Calculations on the (010) surface of LaNi2Al5 (Immm) (10.5 Å film) with HSE06 yield a N(E) within ~0.2 eV of EF of 0.307 states/eV per atom.

Calculations on TbTlSe2 (11-20) (R-3m, No. 166) (6.2 Å thick film) with HSE06 (remark: doubtful: this k-mesh is coarse for a metal) yield an ionization potential (IP) of 4.35 eV.

With r²SCAN, we obtain for elpasolite Rb2NaNiF6 (remark: doubtful: the run may have ended in a false, metastable or unconverged electronic or spin state) a total magnetic moment per atom of 0.30 Bohr magnetons per atom.

Calculations on the (100) surface of InGa2As2Sb (I-4m2) (6.3 Å film) with PBEsol (remark: doubtful) yield a WF of 4.66 eV.

Calculations on SrMg2F6 (P-31m) with PBEsol yield an elastic stiffness c33 of 88.25 GPa, an elastic stiffness c44 of 41.75 GPa, a Hill-averaged Poisson ratio of 0.303, a polycrystalline longitudinal elastic wave velocity vl of 5.808 km/s, a transverse acoustic velocity vT in polycrystalline form of 3.084 km/s and a Debye characteristic temperature from elastic data of 429.3 K.

Calculations on neutral V(Cs) in Cs2KRhCl6 (Fm-3m, No. 225) (simulation box of 40 atoms) with r2SCAN+D3(BJ) yield a total magnetic moment per cell of 1 μB and a maximum atom-resolved spin moment of 0.160 μB.

With HSE06, we obtain for Co(Ag) in AgCu2PS4 (Pmn2_1, No. 31) (substituted fraction x = 1/4) (remark: doubtful: it includes the strain energy of another functional's geometry) a ΔE_sub of -0.30 eV.

Calculations on MoSiC2 (R3m, No. 160) with PET-MAD-S 1.6 (machine-learned potential) yield a G_Hill of 106.6 GPa, an E_Hill of 273.5 GPa, an elastic stiffness c11 of 381.6 GPa, an elastic stiffness c12 of 124.6 GPa, an elastic stiffness c13 of 114.6 GPa and an elastic stiffness c33 of 425.2 GPa.

Calculations on the (10-10) surface of Pd6Ge2Sb (P-62m) (12.3 Å film) with HSE03 yield a WF of 4.54 eV.

With GFN1-xTB (tight binding), we obtain for neutral Vac(S) (site 4 of 7) in W3VS7Se (Pm, No. 6) (simulation box of 24 atoms) (remark: doubtful: it relaxed to a cell whose proportions differ from the given one's by over 8%) a N(E) within ~0.4 eV of EF of 0.455 states/eV per atom.

With HSE06, we obtain for Nb4VGa3 (101) (I4/mcm, No. 140) (8.9 Å thick film) a calculated band gap Eg of 0.00 eV.

Calculations on a neutral Ta vacancy in Ta2O5 (Cmcm) (42-atom cell, O-rich) with PBEsol (remark: doubtful: the cell isn't fully relaxed) yield a defect formation energy of 4.77 eV.